crystal; symmetry; case; theory; remark; result
substrate-free ZrO2 film 6 cation layers thick, cut parallel to the (110) plane of the tetragonal P42/nmc crystal; -; orientation given for a 3.6 × 3.6 × 5.2 Å bulk cell, each surface carrying 1 adsorbed HF per 26 Å²; r2SCAN on r2SCAN+rVV10 geometries; "not checked against measurements; it may have no barrier to the lower form; only metastable"; "surface formation energy (mean of both faces, relative to the crystal and free HF at 0 K) 0.48 J/m2; energy above the monoclinic bulk (space group P21/c), with HF referenced to the free molecule at 0 K 212.8 meV per cation; reaction energy per HF taken up by the bare film (negative if exothermic) -2.296 eV"
vacuum-separated HfO2 (100) slab containing 6 cation layers and constructed from the monoclinic structure (space group P21/c); -; lateral cell dimensions optimized, as-cut areas used, no adsorbates; r2SCAN on r2SCAN+rVV10 geometries; not checked against measurements; "surface formation energy (mean of both faces) 1.96 J/m2; energy measured from that of the bulk P21/c monoclinic structure 555.2 meV per cation; magnitude of the vacuum-level offset between the two faces 0.00 eV"
free-standing fluorite (Fm-3m) CeO2(111) slab with 5 cation layers; -; with 1 adsorbed H2O per face in a 51 Å² surface unit cell; r2SCAN+rVV10; this method missed its lab check; "surface formation energy (mean of both faces, relative to the crystal and free H2O at 0 K) 0.83 J/m2; reaction energy per H2O taken up by the bare film (negative if exothermic) -0.709 eV"
iridium monosilicide (201); Pnma; outer planes as cut: IrSi/Ir/Si/Si at depths of 0.0/0.2/0.6/0.9 Å, axes: 5.6 × 3.3 × 6.3 Å; optB88-vdW//rev-vdW-DF2; not checked against measurements; surface formation energy 2.38 J/m2